First-principles data

DFT (PBEsol) predicts that the barium rhodium silicide BaRhSi [No. 198] has an average DOS within approximately ±0.4 eV of the Fermi level of 0.720 states/eV per atom.
optB88-vdW predicts that W3ZrS6Te2 [Imm2] (-1% uniaxial strain along [001]) has an average DOS within approximately ±0.4 eV of the Fermi level of 0.422 states/eV per atom.
r²SCAN+rVV10 predicts that Nb2S2Se8Sn3 [No. 156] has an average DOS within approximately ±0.4 eV of the Fermi level of 0.299 states/eV per atom.
PBEsol+SOC predicts that FeCN2 [Cmcm] has an average DOS within approximately ±0.4 eV of the Fermi level of 0.618 states/eV per atom, a maximum local spin moment of 3.148 μ_B and a largest orbital moment magnitude on any atom of 0.066 μ_B.
SOGGA predicts that the Nb-Ru-Co-Al compound NbRuCoAl9 [No. 146] has an average DOS within approximately ±0.4 eV of the Fermi level of 0.561 states/eV per atom, a spin polarization ratio near the Fermi energy of -22.10 % and a maximum local spin moment of 1.059 μ_B.
HSE06+D3(BJ) gives Mo2S7Ta2Te [No. 156] (-0.5% uniaxial strain along [1-100]) an average DOS within approximately ±0.4 eV of the Fermi level of 0.270 states/eV per atom.
DFT (r2SCAN) gives Mn3Al5 [Cmmm] (+1.5% biaxial strain in the (001) plane) an average DOS within approximately ±0.4 eV of the Fermi level of 0.378 states/eV per atom and a maximum local spin moment of 3.035 μ_B.
DFT (r2SCAN) predicts that InSb (indium monoantimonide) [No. 53] has an average DOS within approximately ±0.4 eV of the Fermi level of 0.499 states/eV per atom.
OFR2 gives Cu2ZnGeS4 (CZGeS) [No. 40] (+1.5% biaxial strain in the (100) plane) an average DOS within approximately ±0.4 eV of the Fermi level of 0.315 states/eV per atom.
BEEF-vdW predicts that the Co-Ni-Pt compound CoNiPt2 [No. 25] has an average DOS within approximately ±0.4 eV of the Fermi level of 1.223 states/eV per atom, a spin polarization ratio near the Fermi energy of -47.79 % and a maximum local spin moment of 1.911 μ_B.
hybrid DFT (HSE06) gives the Nb-W compound NbW [No. 141] an average DOS within approximately ±0.4 eV of the Fermi level of 0.605 states/eV per atom.
DFT (PBEsol) gives the Mn-Pd-Ni compound MnPd3Ni12 [No. 123] an average DOS within approximately ±0.4 eV of the Fermi level of 1.425 states/eV per atom, a spin polarization ratio near the Fermi energy of -44.99 %, a Hill shear modulus of 94.03 GPa, a Young's modulus E in the Hill approximation of 245.3 GPa, an elastic modulus C11 of 286.4 GPa and an elastic modulus C12 of 178.7 GPa.
DFT (PBEsol) gives the Ir-In compound IrIn2 [No. 70] (+3% biaxial strain in the (001) plane, other dimensions held) an average DOS within approximately ±0.4 eV of the Fermi level of 0.570 states/eV per atom, a strain-induced change in total energy of 29.40 meV/atom and an average in-plane normal stress (+ tensile, − compressive) of 7.381 GPa.
DFT (r2SCAN) predicts that the Mn-Pd compound MnPd8 [No. 139] (spins ferromagnetic) has an average DOS within approximately ±0.4 eV of the Fermi level of 0.980 states/eV per atom, a spin polarization ratio near the Fermi energy of -14.79 % and a maximum local spin moment of 4.264 μ_B.
DFT (r2SCAN) gives CdCu2GeS2Te2 [No. 40] (+2.4% biaxial strain in the (100) plane) an average DOS within approximately ±0.4 eV of the Fermi level of 0.152 states/eV per atom, a strain-induced change in total energy of 9.622 meV/atom and an average in-plane normal stress (+ tensile, − compressive) of 2.593 GPa.
hybrid DFT (HSE06) predicts that the titanium ruthenium silicide TiRuSi [No. 62] (remark: doubtful: the average over energy may be far from the value at the Fermi level itself, and can even change the other way) has an average DOS within approximately ±0.4 eV of the Fermi level of 0.192 states/eV per atom.